1. Ce-doped t-Hf₀.₅Zr₀.₅O₂ (P42/nmc, 6.25% Ce on cation sites), epitaxial constraint: polar phase (001), biaxial strain -2%, orientation of lowest energy for this phase, 1 SQS, Hf₁₅Zr₁₅Ce₂O₆₄: r2SCAN+rVV10 (remark: this method missed its lab check) tr(ε^S)/3 (static, relative) 40.8, static permittivity normal to the film at fixed strain, with its fourfold axis in the film's plane 53.6, ε_min^S (static, smallest principal value) 19.5, intermediate principal value of the clamped static dielectric tensor 49.1, ε_max^S (static, largest principal value) 53.7
2. Sc-doped tetragonal (P42/nmc) HfO₂ with Sc on 6.25% of cation sites and compensating vacancies on 1.56% of O sites, epitaxial constraint: polar phase (001), biaxial strain -1%, orientation of lowest energy for this phase, 1 SQS, Hf₃₀Sc₂O₆₃: PBEsol (remark: the same calculation in r2SCAN+rVV10 missed its lab check; functionals disagree widely) tr(ε^S)/3 (static, relative) 61.7, static permittivity normal to the film at fixed strain, with its fourfold axis in the film's plane 91.2, ε_min^S (static, smallest principal value) 19.1, intermediate principal value of the clamped static dielectric tensor 69.0, ε_max^S (static, largest principal value) 96.8
3. tetragonal (P42/nmc) Hf0.5Zr0.5O2 with Sc on 6.25% of the cation sites, compensating vacancies on 1.56% of the O sites and uncompensated vacancies on 1.56% of the O sites, stress-free, one quasi-random Hf15Zr15Sc2O62 cell: LDA (remark: the same calculation in r2SCAN+rVV10 missed its lab check; linear only in small fields) tr(ε^S)/3 (static, relative) 47.9, ε_min^S (static, smallest principal value) 20.9, intermediate principal value of the clamped static dielectric tensor 55.9, ε_max^S (static, largest principal value) 66.9
4. Al,F-codoped polar orthorhombic ZrO₂ (Pca2₁) with Al on 3.12% of cation sites and F on 1.56% of anion sites, stress-free, Zr₃₁AlO₆₃F SQS supercell, one configuration: PBEsol tr(ε^S)/3 (static, relative) 26.1, clamped static relative permittivity along a (long axis) 21.9, ε22^S (static) 28.4, ε33^S (static, polar axis c) 27.9
5. (001)-oriented TiO₂/ZrO₂ superlattice in the rutile structure, 3 and 1 cation planes in turn, stress-free, space group Imma, the ideal rutile cell's axes a ≤ b, single domain at 0 K and fixed strain: r2SCAN+rVV10 with PBEsol's Born charges and ε∞ (remark: this method missed its lab check; undoped rutile TiO2 comes out much too soft) ⟨εs⟩ 133, out-of-plane static dielectric constant 265, static κ along the a axis 66.2, static permittivity εb 66.2, static dielectric constant along c 265
6. HfO₂ (polar orthorhombic Pca2₁) doped with Al on 12.5% of the cation sublattice and charge-balanced by vacancies on 3.12% of O sites, (001) film, -2% epitaxial strain, one Hf₂₈Al₄O₆₂ SQS supercell: r2SCAN+rVV10 (remark: not checked against measurements; a more distorted form of the stress-free polar phase is lower) tr(ε^S)/3 (static, relative) 21.3, out-of-plane static relative permittivity of the film, strain-clamped 24.7, average high-frequency dielectric constant ε∞ 4.54, clamped static relative permittivity along a (long axis) 17.5, ε22^S (static) 21.9, ε33^S (static, polar axis c) 24.7
7. P21/c monoclinic phase of Hf₀.₅Zr₀.₅O₂ with Ti dopants occupying 6.25% of cation sites, epitaxial constraint: polar phase (001), biaxial strain -1%, orientation of lowest energy for this phase, 1 SQS, Hf₁₅Zr₁₅Ti₂O₆₄: LDA (remark: not checked against measurements) tr(ε^S)/3 (static, relative) 19.0, static κ normal to the film at fixed strain, long axis out-of-plane, 2-fold axis in-plane 15.6, average high-frequency dielectric constant ε∞ 5.31, ε_min^S (static, smallest principal value) 15.3, intermediate principal value of the clamped static dielectric tensor 20.2, ε_max^S (static, largest principal value) 21.5
8. Ba-doped tetragonal (P42/nmc) ZrO₂ with Ba on 3.12% of cation sites and compensating vacancies on 1.56% of O sites, epitaxial constraint: polar phase (001), biaxial strain 0%, orientation of lowest energy for this phase, 1 SQS, Zr₃₁BaO₆₃: LDA (remark: the same calculation in r2SCAN+rVV10 missed its lab check; linear only in small fields) tr(ε^S)/3 (static, relative) 47.9, static permittivity normal to the film at fixed strain, with its fourfold axis in the film's plane 59.3, ε_min^S (static, smallest principal value) 22.6, intermediate principal value of the clamped static dielectric tensor 54.1, ε_max^S (static, largest principal value) 67.0
9. anatase TiO₂ supercell of 8 formula units with 2 Ti replaced by Nd and 1 O vacancy, lowest-energy arrangement identified, zero stress, space group P1, ideal anatase setting with a ≤ b, monodomain, clamped (constant-strain) response at 0 K: PBEsol (remark: the same calculation in r2SCAN+rVV10 missed its lab check; the anatase cell is probably only metastable; the anatase cell is partly reconstructed) ⟨εs⟩ 18.8, static κ along the a axis 25.1, static permittivity εb 15.7, static dielectric constant along c 15.5
10. (La, Nb)-codoped t-HfO₂ (P42/nmc) with dopants on 6.25% and 6.25% of cation sites, respectively, stress-free, Hf₂₈La₂Nb₂O₆₄ SQS supercell, one configuration: HSE06 (remark: the same calculation in r2SCAN+rVV10 missed its lab check; the tetragonal cell is distorted, and is tetragonal only on average) tr(ε^S)/3 (static, relative) 38.3, ε_min^S (static, smallest principal value) 21.1, intermediate principal value of the clamped static dielectric tensor 40.6, ε_max^S (static, largest principal value) 53.3
11. monoclinic HfO₂, space group P21/c, doped with aluminum (6.25% of cation sites) and containing 1.56% compensating oxygen vacancies, epitaxial constraint: polar phase (001), biaxial strain -1%, orientation of lowest energy for this phase, 1 SQS, Hf₃₀Al₂O₆₃: PBEsol (remark: not checked against measurements) tr(ε^S)/3 (static, relative) 17.7, static κ normal to the film at fixed strain, long axis out-of-plane, 2-fold axis in-plane 15.4, average high-frequency dielectric constant ε∞ 4.88, ε_min^S (static, smallest principal value) 14.9, intermediate principal value of the clamped static dielectric tensor 18.8, ε_max^S (static, largest principal value) 19.4
12. Hf₀.₅Zr₀.₅O₂ (polar orthorhombic Pca2₁) doped with Sc on 6.25% of the cation sublattice and charge-balanced by vacancies on 1.56% of O sites, (111) film, +3% epitaxial strain, one Hf₁₅Zr₁₅Sc₂O₆₃ SQS supercell: r2SCAN (remark: not checked against measurements) tr(ε^S)/3 (static, relative) 31.5, out-of-plane static relative permittivity of the film, strain-clamped 30.0, average high-frequency dielectric constant ε∞ 4.79, clamped static relative permittivity along a (long axis) 21.5, ε22^S (static) 32.4, ε33^S (static, polar axis c) 40.6
13. charge-compensated Al/Sc co-doped polar orthorhombic ZrO₂ (Pca2_1) with Al on 3.12% and Sc on 3.12% of cation sites and vacancies on 1.56% of O sites, stress-free, Zr₃₀AlScO₆₃ SQS supercell, one configuration: LDA tr(ε^S)/3 (static, relative) 25.5, clamped static relative permittivity along a (long axis) 21.7, ε22^S (static) 26.3, ε33^S (static, polar axis c) 28.6
14. monoclinic (P21/c) Hf0.5Zr0.5O2 with Mn on 9.38% of the cation sites and compensating vacancies on 4.69% of the O sites, stress-free, one quasi-random Zr15Hf14Mn3O61 cell: HSE06 tr(ε^S)/3 (static, relative) 17.6, ε_min^S (static, smallest principal value) 15.5, intermediate principal value of the clamped static dielectric tensor 18.4, ε_max^S (static, largest principal value) 18.9
15. (Sc, P)-codoped t-HfO₂ (P42/nmc) with dopants on 9.38% and 9.38% of cation sites, respectively, stress-free, Hf₂₆Sc₃P₃O₆₄ SQS supercell, one configuration: r2SCAN (remark: the same calculation in r2SCAN+rVV10 missed its lab check; the tetragonal cell is distorted, and is tetragonal only on average; the cell is held, and may deform if free) tr(ε^S)/3 (static, relative) 32.8, ε_min^S (static, smallest principal value) 22.9, intermediate principal value of the clamped static dielectric tensor 33.9, ε_max^S (static, largest principal value) 41.7
16. HfO₂ (polar orthorhombic Pca2₁) doped with Y on 12.5% of the cation sublattice and charge-balanced by vacancies on 3.12% of O sites, (001) film, 0% epitaxial strain, one Hf₂₈Y₄O₆₂ SQS supercell: LDA (remark: not checked against measurements) tr(ε^S)/3 (static, relative) 22.5, out-of-plane static relative permittivity of the film, strain-clamped 25.1, average high-frequency dielectric constant ε∞ 4.99, clamped static relative permittivity along a (long axis) 19.6, ε22^S (static) 22.8, ε33^S (static, polar axis c) 25.1
17. monoclinic (P21/c) Hf0.5Zr0.5O2 with Sn on 6.25% of the cation sites and uncompensated vacancies on 1.56% of the O sites, stress-free, one quasi-random Hf15Zr15Sn2O63 cell: PBEsol (remark: not checked against measurements) tr(ε^S)/3 (static, relative) 20.2, average high-frequency dielectric constant ε∞ 5.26, ε_min^S (static, smallest principal value) 16.5, intermediate principal value of the clamped static dielectric tensor 21.0, ε_max^S (static, largest principal value) 23.0
18. tetragonal (P42/nmc) HfO2 with Ce on 6.25% of the cation sites, clamped to the polar phase's (001) plane at -1% biaxial strain, in its own lowest orientation, one quasi-random Hf30Ce2O64 cell: r2SCAN (remark: the same calculation in r2SCAN+rVV10 missed its lab check) tr(ε^S)/3 (static, relative) 75.9, static permittivity normal to the film at fixed strain, with its fourfold axis in the film's plane 114.0, ε_min^S (static, smallest principal value) 18.2, intermediate principal value of the clamped static dielectric tensor 94.5, ε_max^S (static, largest principal value) 115.0
19. ZrO₂ (polar orthorhombic Pca2₁) doped with La on 12.5% of the cation sublattice and charge-balanced by vacancies on 3.12% of O sites, (001) film, 0% epitaxial strain, one Zr₂₈La₄O₆₂ SQS supercell: r2SCAN (remark: not checked against measurements; the polar phase is strongly distorted) tr(ε^S)/3 (static, relative) 30.6, out-of-plane static relative permittivity of the film, strain-clamped 36.0, average high-frequency dielectric constant ε∞ 4.91, clamped static relative permittivity along a (long axis) 24.1, ε22^S (static) 31.8, ε33^S (static, polar axis c) 36.0
20. cerium-doped HfO₂ in the polar Pca2_1 phase, Ce on 12.5% of cation sites, (001) film, 0% epitaxial strain, one Hf₂₈Ce₄O₆₄ SQS supercell: r2SCAN (remark: not checked against measurements) tr(ε^S)/3 (static, relative) 24.3, out-of-plane static relative permittivity of the film, strain-clamped 25.6, average high-frequency dielectric constant ε∞ 5.01, clamped static relative permittivity along a (long axis) 21.3, ε22^S (static) 25.9, ε33^S (static, polar axis c) 25.6
21. tin-doped Hf₀.₅Zr₀.₅O₂ in the polar Pca2_1 phase, Sn on 18.8% of cation sites, stress-free, Hf₁₃Zr₁₃Sn₆O₆₄ SQS supercell, one configuration: r2SCAN tr(ε^S)/3 (static, relative) 23.7, clamped static relative permittivity along a (long axis) 18.7, ε22^S (static) 24.8, ε33^S (static, polar axis c) 27.5
22. rutile TiO2 with 2 Al for Ti and 1 O vacancy in 8 formula units, lowest arrangement found, (100) film at -1% biaxial strain, space group P1, the ideal rutile cell's axes, single domain at 0 K and fixed strain: PBEsol (remark: the same calculation in r2SCAN+rVV10 missed its lab check; undoped rutile TiO2 comes out much too soft) ⟨εs⟩ 42.1, static εr perpendicular to the film surface 29.9, static κ along the a axis 29.9, static permittivity εb 28.4, static dielectric constant along c 68.1
23. Ce-doped t-ZrO₂ (P42/nmc, 12.5% Ce on cation sites), epitaxial constraint: polar phase (111), biaxial strain +2%, orientation of lowest energy for this phase, 1 SQS, Zr₂₈Ce₄O₆₄: r2SCAN (remark: the same calculation in r2SCAN+rVV10 missed its lab check; the tetragonal cell is distorted, and is tetragonal only on average) tr(ε^S)/3 (static, relative) 55.6, clamped out-of-plane static dielectric constant, with the fourfold axis tilted about 55° from the normal 32.9, ε_min^S (static, smallest principal value) 20.5, intermediate principal value of the clamped static dielectric tensor 38.5, ε_max^S (static, largest principal value) 107.9
24. polar orthorhombic (Pca21) Hf0.5Zr0.5O2 with Y on 6.25% of the cation sites, Ti on 3.12% of the cation sites and compensating vacancies on 1.56% of the O sites, stress-free, one quasi-random Zr15Hf14Y2TiO63 cell: HSE06 tr(ε^S)/3 (static, relative) 24.7, clamped static relative permittivity along a (long axis) 20.2, ε22^S (static) 24.9, ε33^S (static, polar axis c) 29.0